| compound | symmetry | case | method | remark | result |
|---|---|---|---|---|---|
| Al0.75Sc0.25N (wurtzite), Ga content 16.7% of cation sites | - | (0001) thin film under -3% biaxial strain, one quasirandom Al28Sc12Ga8N48 supercell, monodomain state | LDA | not checked against measurements | piezoelectric tensor element e33 1.30 C/m²; piezoelectric tensor element e31 -0.80 C/m²; piezoelectric tensor element e15 -0.53 C/m²; piezoelectric modulus e31,f of a laterally clamped film -1.36 C/m² |
| splitting of Si(CH3)3–OSiH3 (a cluster mimicking low-k organosilica) at the Si–O bond by H2SO4 under aqueous conditions | - | direct reaction with 1 M pre-associated etchant without forming an adduct, 3 extra explicit solvent waters | ωB97M-V/SMD//B3LYP-D4 | this method missed its lab check | ΔGRC relative to isolated reactants (T = 25 °C) 22.7 kJ/mol; Gibbs energy of activation Δ‡G at 25 °C referenced to the separated reactants (Si–O bond making and breaking, 2 hydrogen transfers) 88.1 kJ/mol; ΔG of the product complex vs. separated reactants (25 °C) 25.7 kJ/mol |
| amorphous In-Ga-Zn oxide (In:Ga:Zn = 10:1:1) | - | O atom (bonded to 3 In and 1 Zn at 2.12 to 2.32 Å), defect-free, quenched sample 1 | r2SCAN | such values missed their lab check; a learned potential made the glass; the sign means little, as η is near 1 | ¹⁷O NMR quadrupolar coupling parameter C_Q 2.23 MHz; ηQ 0.95 |
| adsorbed Ti(CH3)Cl2 on Al-terminated Al3Ti(110) | - | - | RPBE//rev-vdW-DF2 | the same calculation in rev-vdW-DF2 missed its lab check | E_form using solid Ti and CH4, HCl and H2 gases as references -2.38 eV |
| (OH + H)/GaN(10-10) (1 OH per top Ga site, 1 H per top N site) | - | etch step *Ga + *NH2 + HF(g) → *Ga-F + NH3(g) (HF turning NH2 into NH3; once the site has reacted with 1 HF), supercell cross-section 0.99 nm² | HSE06-D3(BJ)//r²SCAN+rVV10 | not checked against measurements | initial-state adsorption energy Ead (negative for binding) -0.70 eV; net energy change from isolated reactants to isolated products 0.09 eV; E(separated products) − E(separated reactants) at the best site found -0.39 eV; ΔE_rxn from isolated reactants to adsorbed products (before desorption) -0.49 eV |
| dissociative electron capture by gaseous SiOI2 to give SiOI + I⁻ | - | - | B2GP-PLYP-D3(BJ)//ωB97X-D3(BJ) | not checked against measurements | 0 K thermochemical threshold energy -0.21 eV |
| V_O defect in the interface region of a-SiO2 on a-InGaZnO4 | - | a-InGaZnO4 side, 1.3 Å from interface 1, local coordination 1 Ga + 2 In | HSE06 | one site in one model; one charge is only metastable; the glass itself may hold the carrier; not converged with the cell's size; a lower structure may be missing; this method missed its lab check | trap energy ET − EV for the +2/0 transition, with respect to the a-SiO2 valence band 3.17 eV; energy from the +2/0 transition level up to the amorphous SiO2 CBM 4.30 eV |
| freestanding AlN thin film with (10-10) orientation and 4 cation layers derived from the wurtzite structure (P63mc) | - | clean slab | one-shot HSE06 on r²SCAN+rVV10 orbitals and geometries | not checked against measurements; the k-mesh can miss a band edge | electron affinity from the bulk CBM, averaged over both surfaces 1.25 eV |
| gas-phase ion-pair formation e⁻ + AlMe3(NCMe) → AlMe3⁻ + MeCN⁺ + e⁻ | - | NCMe: acetonitrile | r²SCAN-D4//ωB97X-D3(BJ) | not checked against measurements | 0 K thermochemical threshold energy 12.39 eV |
| hcp Zr (11-23)[1-100] symmetric tilt grain boundary | - | - | PBEsol | the same calculation in r2SCAN missed its lab check; a lower structure may exist; may depend on the cell's size; the boundary is a wide layer | EGB 0.680 J/m² |
| a 6-atom Mo cluster on monolayer WS2 | - | lowest form found, unreacted with the surface | rev-vdW-DF2 | the same calculation in r2SCAN+rVV10 missed its lab check; rests on an intact structure that is metastable against reacting with the surface | ΔE for detaching one adatom to infinite separation on the surface 4.55 eV |
| CN on the Sc/Si-terminated ScSi(010) surface (c < a < b setting) | - | - | rev-vdW-DF2 | this method missed its lab check; the program warned about an electronic state | formation energy E_f with respect to gaseous CH4, NH3 and H2 1.22 eV |
| zinc-blende gallium(III) phosphide | - | hydrogen substituting for phosphorus, uncharged, H shifted off its lattice site, akin to an interstitial next to a vacancy, 1E20 defects per cm³ | HSE06 (partly with r²SCAN force constants) + T-matrix and Boltzmann transport | the same calculation in r2SCAN missed its lab check | κ_lat at 300 K with the defects modeled as pure mass disorder 98.9 W m⁻¹ K⁻¹; κ_lat at 300 K with the defect modeled as a pure force-constant perturbation 30.6 W m⁻¹ K⁻¹ |
| amorphous SiO2 surface with 1.4 free OH/nm² | - | etch step (*O)3SiF + HF(g) + HF(g) → (*O)2SiF2 + *OH + HF(g) (HF breaking the Si-O back bond, with a second HF as the proton's relay), reacting Si: initial d(Si-F) = 1.58 Å, d(Si-O) = 1.63, 1.63, 1.65 Å, 1.65 Å bond broken, 1.45 nm² supercell | r²SCAN+rVV10 | not checked against measurements; one patch of a glass that a learned potential made; one site of one small amorphous model; other bonds change too; the surface is metastable, as it has a lower form | net energy change from isolated reactants to isolated products -2.12 eV; ΔE_rxn from isolated reactants to adsorbed products (before desorption) -2.63 eV; desorption energy E_des of the volatile product 0.51 eV |
| amorphous In-Ga oxide (In:Ga = 2:1) | - | O atom (bonded to 1 In and 2 Ga at 1.85 to 2.12 Å), defect-free, quenched sample 1 | LAK on r²SCAN geometries | such values missed their lab check; a learned potential made the glass | ¹⁷O NMR quadrupolar coupling parameter C_Q 5.65 MHz |
| H-terminated Ge(110) | - | reaction Si2H6(g) + H* → SiH3* + SiH4(g) (exchange with a surface group; the molecule's Si atom gives one of its own H atoms to the leaving group, and takes the surface's) at a surface Ge atom, periodic surface cell, 1.36 nm² | rev-vdW-DF2//r²SCAN+rVV10 | not checked against measurements | activation energy from the adsorbed state 1.64 eV; ETS relative to separated reactants 1.40 eV; reverse activation energy from the adsorbed products 1.91 eV; energetic span of the reaction path, desorption included (largest rise from any state to a later one) 1.64 eV |
| elementary step NH3* → NH2* + H* on Br-covered Mo(110) with 6.2 preadsorbed Br atoms per nm² | - | cell cross-section 1.12 nm^2 | r²SCAN+rVV10//rev-vdW-DF2 | the same calculation in rev-vdW-DF2 missed its lab check on clean surfaces' barriers | ETS − EIS, with the adsorbed reactant as initial state 1.05 eV; reverse activation energy relative to the separately adsorbed products 1.72 eV; transition-state energy relative to that on the clean surface, both referenced to the gas phase 0.27 eV |
| bulk solid NiF2 | P42/mnm | etch reaction NiF2(s) + Hhfac(g) → NiF(hfac)(g) + HF(g) | ωB97M-V//r²SCAN+rVV10 | only r2SCAN+rVV10 has a lab check's verdict | overall reaction energy, normalized per atom removed 2.72 eV |
| gas-phase reaction ReO3(OiPr) → ReO3 + OiPr | - | - | a collision-limit estimate on ωB97M-V//PBE0-D3(BJ) | not checked against measurements | upper limit of log10 k∞ (k∞ in s⁻¹) at 200 °C -24.9; upper limit of log10 k∞ (k∞ in s⁻¹) at 300 °C -17.2; upper limit of log10 k∞ (k∞ in s⁻¹) at 400 °C -11.7 |
| AlCl adsorbate on the Al/Sc-terminated Al3Sc(111) facet | - | - | r²SCAN+rVV10//rev-vdW-DF2 | the same calculation in rev-vdW-DF2 missed its lab check on binding energies | adsorption Gibbs free energy ΔG_ads(T, p) at T = 200 °C and p = 10 Pa, harmonic approximation -1.35 eV; adsorption Gibbs free energy ΔG_ads(T, p) at T = 300 °C and p = 10 Pa, harmonic approximation -1.12 eV; adsorption Gibbs free energy ΔG_ads(T, p) at T = 400 °C and p = 10 Pa, harmonic approximation -0.89 eV |
| pristine Cu(111) compared to a-HfO2 with a surface OH density of 6.7 per nm² | - | initial uptake of HfCl4 after the inhibitor pyrrole (100 Pa; a layer with a one-molecule gap in each cell wherever it stays), partial pressure of the precursor: 10 Pa | transition-state theory on optB88-vdW//r²SCAN+rVV10 (no better than guessing on published processes) | r2SCAN+rVV10 missed its lab check on sticking probabilities; first steps on ideal surfaces, not a film's selectivity; one patch of a glass that a learned potential made; the limits are for a further step that takes 1 s or no time; this approach missed its lab check on selectivity; uptake on Cu(111) is rough; uptake on HfO2 is rough | log10 uptake-rate ratio, Cu(111) over HfO2, at 150 °C (lower bound) -8.1; upper end of the range of log10(rate on Cu(111) / rate on HfO2) for uptake at 150 °C 0.0 |
| zinc blende AlN with Zn on 4.17% of the cation sites and Ti on 4.17% of the cation sites | - | stress-free, one quasi-random Al44Zn2Ti2N48 cell | HSE06 on r²SCAN+rVV10 geometries | not checked against measurements | VBM relative to wurtzite, aligned at the anions 0.65 eV; conduction-band offset relative to the wurtzite phase, aligned at the anions -0.50 eV |
| hydroxylated monoclinic HfO2(-111), with 2.3 terminal OH and 2.3 bridging OH per nm² | - | C atom (in C6H16HfN2; bonded to 2 H, N and C; C-N 1.45 Å, C-C 1.52 Å) of the adsorbed product of the step O-H* + O-Hf(NEtMe)3* → (O)2Hf(NEtMe)2* + HNEtMe (earlier: Hf(NEtMe)4 binds at O-H and loses NEtMe as HNEtMe), coverage 0.76 per nm² | HSE06 ΔSCF on r²SCAN+rVV10 geometries | not checked against measurements; the product may have lower forms | XPS chemical shift of C 1s vs. C bonded to 2 H, N and C in Hf(NEtMe)4(g) -0.10 eV |
| elementary step CCHCHC* + * → CHCHC* + C* on Ir(211) | - | - | rev-vdW-DF2 | a much lower path may exist | C···C distance in the TS, breaking bond 1.73 angstrom; transition-state imaginary-mode wavenumber with immobile slab atoms, sign dropped 42 cm-1; Bader charge on the adsorbate in the transition state (net) -0.82 e; E_ZPE(TS) − E_ZPE(IS) -0.06 eV |
| Ni_6/(2×2)-O/Ru(0001) (θ_O = 0.25 ML, O at hcp sites) | - | minimum-energy surface-parallel geometry | r²SCAN+rVV10 | the program warned about an electronic state; the slab's magnetism may be an artefact | d_min(Ni-Ni) in the cluster 2.39 angstrom; nearest-neighbor distance to a surface O atom 1.98 angstrom; Bader charge transfer from the cluster to the support (positive when the cluster loses electrons) 0.88 e; Σm_Hirshfeld over the cluster atoms (spin only) 4.2 Bohr magnetons; adhesion energy of the cluster to the support, without cluster relaxation energy (positive = attractive) 12.23 eV |
| vacuum-separated Hf0.5Zr0.5O2 (100) slab containing 3 cation planes and constructed from the non-centrosymmetric orthorhombic structure (space group Pca2_1) | - | alternately stacked Hf and Zr planes, polar direction parallel to c, bare faces designated by the polarization of the bulk-truncated slab | LDA on r²SCAN+rVV10 geometries | not checked against measurements; the film left that phase as it relaxed, and what it became depends on the search | surface excess energy per unit area relative to the parent crystal, averaged over both sides 1.714 J/m²; relative energy ΔE referenced to monoclinic P21/c bulk 952.5 meV per cation; vacuum level (VL) offset of the +P face with respect to the −P face 0.00 eV |
| aqueous-phase reaction [SiH2(OH)(BH3)]⁻ + H2O → [BH4]⁻ + SiH2(OH)2 | - | un-ionized molecules at 1 M in pure water, without explicit solvation | ωB97M-V/C-PCM//B3LYP-D4 | checked against only a few measurements | Gibbs free energy of reaction at 25 °C -100.9 kJ/mol |
| amorphous indium-gallium oxide (1:1 In:Ga) | - | In atom (bonded to 6 O; 3.08 Å from the defect) at interstitial H (charge +1; as a hydroxyl; nearest metals Ga at 2.4 Å, In at 2.7 Å, Ga at 3.0 Å, Ga at 3.0 Å and In at 3.1 Å) | LAK on r²SCAN geometries | such values missed their lab check, which had only other elements; a learned potential made the glass | ¹¹⁵In quadrupolar coupling constant C_Q 172 MHz |
| wurtzite ZnO with Na on 4.17% of the cation sites and Y on 4.17% of the cation sites | - | stress-free, one quasi-random Zn44Na2Y2O48 cell | PBEsol | the same calculation in r2SCAN+rVV10 missed its lab check | high-frequency dielectric constant perpendicular to the c axis 4.92; ε∞,∥ 4.99 |
| Ni | Fm-3m | interstitial H, ferromagnetic, another low site, H next to 4 Ni, 1.54 Å from the nearest ideal Ni site | RPBE | - | QTAIM atomic charge q(H) -0.25 e; H Bader volume 2.8 Å^3; μ(H) 0.01 Bohr magnetons; total magnetic moment difference M_defect − M_perfect -0.8 Bohr magnetons |
| ordinary near-interfacial Si–Si bond in a SiO2-on-Si0.5Ge0.5(001) stack (Si0.5Ge0.5 strained to a∥ = a_Si) | - | 1.6 Å into the Si0.5Ge0.5 from interface 1, total charge 0, reaction: Si-Si + HF → Si-F + H-Si | r²SCAN + harmonic transition-state theory | one path at one site in one model; only H's modes are counted; no tunnelling; not checked against measurements | H/D KIE for the forward step at 125 °C 3.8; H/D KIE for the forward step at 400 °C 2.4 |
| polar orthorhombic (Pca21) Hf0.5Zr0.5O2 with Zn on 3.12% of the cation sites and compensating vacancies on 1.56% of the O sites | - | (001) film at -2% biaxial strain, one quasi-random Zr16Hf15ZnO63 cell | r²SCAN+rVV10 | - | ECN of Zn 5.1; mean interatomic distance from Zn to its bonded neighbors 2.085 angstrom; ECN of Hf 6.7; mean interatomic distance from Hf to its bonded neighbors 2.112 angstrom; ECN of Zr 6.7; mean interatomic distance from Zr to its bonded neighbors 2.128 angstrom |